Calculated properties

A (010) slab of PbSnTe2 (lead tin telluride) (C2/m, #12) (11.5-Å-thick slab) was studied in GGA-PBE, where its E_surf equals 0.32 J/m².

The (110) surface of rock-salt PbSe (Fm-3m) (10.8 Å film) was studied in revPBE (remark: doubtful: it includes the strain energy of another functional's geometry), where its E_surf equals 0.39 J/m².

The (010) surface of Hf3CN2 (Immm) (6.9 Å film) was studied in revPBE (remark: doubtful: it includes the strain energy of another functional's geometry), where its E_surf equals 1.39 J/m².

Within r2SCAN meta-GGA, the (0001) intermetallic Mg3Sn surface (P63/mmc, #194) (10.3-Å-thick slab) is found to have an E_surf of 0.52 J/m².

Within r2SCAN meta-GGA, the (100) surface of Ta2O5 (Cmmm) (7.7 Å film) is found to have an E_surf of 0.75 J/m².

Within PET-MAD-S 1.6 (machine-learned potential), a (100) slab of PtPdSi2 (platinum palladium silicide) (Pmn21, #31) (3.6-Å-thick slab) is found to have an E_surf of 1.28 J/m².

Within GGA-PBE, the (001) fcc gold surface (16.3-Å-thick slab) (remark: doubtful: it includes the strain energy of another functional's geometry) is found to have an E_surf of 1.15 J/m². Experiment gives Au (Fm-3m) a mean surface energy of 1.41 J/m² (near melting point).

the (110) HfN2OTi2 surface (I4mm, #107) (4.3-Å-thick slab) was studied in GGA-PBE (remark: doubtful: it includes the strain energy of another functional's geometry), where its E_surf equals 1.10 J/m².

the (010) As3Nb4P surface (Cm, #8) (6.8-Å-thick slab) was studied in PET-OMAD-S (machine-learned potential), where its E_surf equals 2.10 J/m².

A (010) slab of RuAl2N3 (ruthenium aluminum nitride) (Pmmn, #59) (4.2-Å-thick slab) was studied in GGA-PBE (remark: doubtful: it includes the strain energy of another functional's geometry), where its E_surf equals 1.11 J/m².

Within SevenNet-0 (machine-learned potential), the (110) ClFLi2 surface (P4/mmm, #123) (16.5-Å-thick slab) is found to have an E_surf of -0.26 J/m².

The (110) surface of chalcopyrite AgGaS2 (I-42d) (6.0 Å film) was studied in PET-OMAD-S (machine-learned potential), where its E_surf equals 0.42 J/m².